First-principles data

Compound & Case & Method & Remark & Result \\
\hline
SiO2(101) (α-cristobalite, single SiOH: 4.9 nm⁻²) & Si atom (in C2H8NSi; bonded to 2 H and N, and to O of the surface) of the adsorbed product of the step O-SiH2(NEt2)* → O-SiH2(NHEt)* + CH2=CH2 (earlier: SiH2(NEt2)2 binds at O-H and loses NEt2 as HNEt2), surface concentration Γ = 0.61 nm⁻² & PBEsol ΔSCF on r2SCAN+rVV10 geometries & not checked against measurements; the product may have lower forms & core-level Si 2p3/2 binding-energy shift (relative to Si bonded to 2 H and 2 N in gaseous SiH2(NEt2)2) 1.32 eV \\
am-Al2O3 with a surface OH concentration of 7.2 per nm² & Si atom (bonded to H and 3 N) of intact adsorbed SiH(NMe2)3, surface concentration Γ = 0.90 nm⁻² & PBEsol ΔSCF on r2SCAN+rVV10 geometries & not checked against measurements; one small patch, and a learned potential made the glass; the surface is metastable, as it has a lower form & core-level Si 2p3/2 binding-energy shift (relative to Si bonded to H and 3 N in gaseous SiH(NMe2)3) 0.82 eV \\
O-precovered Ru(0001) (0.25 ML, hcp sites, 2×2) & Si atom (bonded to 3 H and Cl) of intact adsorbed SiH3Cl, surface concentration Γ = 0.99 nm⁻² & RPBE ΔSCF on r2SCAN+rVV10 geometries & not checked against measurements; at best metastable, as a reacted form is lower & Si 2p3/2 core-level shift (CLS) referenced to Si coordinated by 3 H and Cl in gas-phase SiH3Cl, aligned to the vacuum level by adding the adsorbate-free surface's work function -1.64 eV \\
monoclinic HfO2(-111) fluorinated to 18.3 F atoms/nm² & Si atom (bonded to N and 3 C) of intact adsorbed SiMe3(NMe2), surface concentration Γ = 0.76 nm⁻² & PBEsol ΔSCF on r2SCAN+rVV10 geometries & not checked against measurements; the surface is metastable, as it has a lower form; a bond of the surface opens & Si 2p3/2 core-level shift (CLS) referenced to Si with one N and 3 C neighbors in the free SiMe3(NMe2) molecule 2.13 eV \\
bare Ir(111) & Si atom (bonded to 3 C and Cl) of intact adsorbed SiMe3Cl, coverage 0.98 per nm² & RPBE ΔSCF on r2SCAN+rVV10 geometries & not checked against measurements; at best metastable, as a reacted form is lower & work-function-corrected Si 2p3/2 BE shift (adsorbate-free surface Φ added) relative to Si bonded to 3 C and Cl in gas-phase TMSCl -0.53 eV \\
bare, unpassivated (110) RuAl & Si atom (bonded to 3 Cl and Si; one of 2 alike) of intact adsorbed Si2Cl6, surface concentration Γ = 1.00 nm⁻² & r2SCAN ΔSCF on r2SCAN+rVV10 geometries & not checked against measurements; at best metastable, as a reacted form is lower & Si 2p3/2 XPS chemical shift vs. Si bonded to 3 Cl and Si in Si2Cl6 vapor with the adsorbate-free substrate's work function added -1.69 eV; initial-state contribution to the Si 2p3/2 core-level shift relative to Si bonded to 3 Cl and Si in gas-phase Si2Cl6 (work function of the adsorbate-free surface added) 1.02 eV; core-hole relaxation part of the work-function-corrected ΔEB(Si 2p3/2) w.r.t. Si attached to 3 Cl and Si in gas-phase Si2Cl6 (adsorbate-free surface's φ added) -2.71 eV \\
adsorbate-free Cu (111) facet & Si atom (bonded to 2 H, and to 2 Cu of the surface) of intact adsorbed SiH2I2, surface concentration Γ = 1.14 nm⁻² & r2SCAN ΔSCF on r2SCAN+rVV10 geometries & not checked against measurements; partly dissociated, with a bond stretched by over 18%; at best metastable, as a reacted form is lower & work-function-corrected Si 2p3/2 BE shift (adsorbate-free surface Φ added) relative to Si coordinated by 2 H and 2 I in gas-phase SiH2I2 -3.01 eV; ΔE_initial(Si 2p3/2) relative to Si bonded to 2 H and 2 I in SiH2I2(g), after adding the work function Φ of the adsorbate-free surface -0.34 eV; final-state (screening) part of the Si 2p3/2 shift (relative to Si bonded to 2 H and 2 I in gaseous SiH2I2, after adding the adsorbate-free surface's work function) -2.67 eV \\
clean Si(100)-p(2×2) with buckled dimers & Si atom (bonded to 2 H, and to 2 Si of the surface) of intact adsorbed SiH2, surface concentration Γ = 0.85 nm⁻² & PBEsol ΔSCF on r2SCAN+rVV10 geometries & not checked against measurements & Si 2p3/2 binding energy shift relative to Si bonded to 2 H in gas-phase SiH2 -3.64 eV \\
amorphous InGaZnO4 with 6.9 OH per nm² & Si atom (in Cl4Si2; bonded to Cl and Si, and to 2 O of the surface) of the adsorbed product of the step O-H* + O-Si(SiCl3)Cl2* → (O)2Si(SiCl3)Cl* + HCl (earlier: Si2Cl6 binds at O-H and loses Cl as HCl; SiCl3 = trichlorosilyl), coverage 0.86 per nm² & HSE06 ΔSCF on r2SCAN+rVV10 geometries & not checked against measurements; one small patch, and a learned potential made the glass; the surface is metastable, as it has a lower form; the product may have lower forms & Si 2p3/2 binding energy shift relative to Si bonded to 3 Cl and Si in gas-phase Si2Cl6 -2.48 eV \\